DFT results

RhMo$_2$Ta$_6$ (#12)
functional: r²SCAN
ε′(633 nm): 0.58
imaginary permittivity ε″ at 633 nm: 37

SrNi4SbAs2 (P4/mmm)
functional: r²SCAN
NN Ni–As separation: 2.31 Å
NN Ni–Sb separation: 2.54 Å
NN Sr–As separation: 3.29 Å